Calculated properties

At the DD-r2SCAN level, P_Si in zircon-type HfSiO₄ (total spin moment of 0 μB in the +1 charge state and 1 μB in the 0 charge state) (remark: one charge is never the lowest (negative U); such values missed their lab check) shows a structural relaxation energy of the q = +1 state from the atomic positions of the q = 0 state of 3.31 eV, a Huang–Rhys factor in charge state +1, starting from the geometry of charge state 0 of 67, an effective harmonic phonon energy of the q = +1 potential energy curve in the +1/0 configuration coordinate diagram of 47 meV, an effective harmonic phonon energy of the q = 0 potential energy curve in the +1/0 configuration coordinate diagram of 48 meV and a PL band width W(0 K) for hole capture by the 0 state of 0.88 eV.